DFT results

Within r²SCAN, LiCaMoO4Cl (space group P21/m) is found to have a mh* along b of 6.5 m_e, a hole effective mass along [100] of 15 m_e and a hole effective mass mh* normal to the (001) plane of 34 m_e.

Within r2SCAN+rVV10, NpUTl2S6 (space group No. 14) is found to have a mean atoms-in-molecules (AIM) basin volume for Tl of 29.3 Å^3, a mean atoms-in-molecules (AIM) basin volume for U of 17.4 Å^3, a mean atoms-in-molecules (AIM) basin volume for Np of 19.0 Å^3 and a mean atoms-in-molecules (AIM) basin volume for S of 28.2 Å^3.